Al2 Fe1 Rh3 in No. 123
functional: DFT-PBEsol
density of states within about 0.2 eV of the Fermi level: 0.517 states/eV per atom
spin polarisation near the Fermi level: -64.69 %
shear modulus (Hill average): 101.9 GPa
Young's modulus (Hill average): 264.2 GPa
elastic constant C11: 314.6 GPa
elastic constant C12: 158.1 GPa